First-principles data

| formula | system | functional | remark | result |
|---|---|---|---|---|
| OH-terminated amorphous Ta2O5 (4.7 OH nm⁻²) | N atom (in C6H18N3Ti; bonded to 2 C and Ti; accepting an H bond from O; one of 3 alike) of the adsorbed product of the step O-H* + Ti(NMe2)4 → O-Ti(NMe2)3* + HNMe2, adsorption density 0.79 nm⁻² | r2SCAN ΔSCF on r2SCAN+rVV10 geometries | its lab check passed, but had no case like this; one small patch, and a learned potential made the glass; the surface is metastable, as it has a lower form; the product may have lower forms | core-level N 1s binding energy (from the vacuum level of the adsorbate-free surface, calibrated to one measured line) 402.30 eV |
| one I-for-Si substitution 4.4 Å deep in C54-type TiSi2(111) with Si termination | unit cell with a < b < c | rev-vdW-DF2 | the clean surface is partly reconstructed | height of I above the clean surface's top atoms -4.30 Å; displacement of I from the lattice site 0.10 Å; distance from I to the nearest Ti 2.63 Å; distance from I to the nearest Si 2.76 Å; Bader charge of I -0.64 e; largest displacement of a host atom 0.38 Å |
| single Ru adatom on diamond(111), with one H on each top C atom | - | r2SCAN+rVV10 | this method missed its lab check on metal adatoms; it has partly or wholly broken a bond of the surface | adsorption energy from the free atom (negative if bound) -1.061 eV |
| a 6-layer stack of WSe2 in AbA BcB CaC AbA BcB CaC stacking | sites lettered from the bottom, anions in capitals | r2SCAN+rVV10 | not checked against measurements | valence band maximum relative to the vacuum above (at Γ) -5.141 eV; share of the valence band maximum on layer 1 from the bottom 0.00 %; share of the valence band maximum on layer 2 from the bottom 2 %; share of the valence band maximum on layer 3 from the bottom 9 %; share of the valence band maximum on layer 4 from the bottom 30 %; share of the valence band maximum on layer 5 from the bottom 44 % |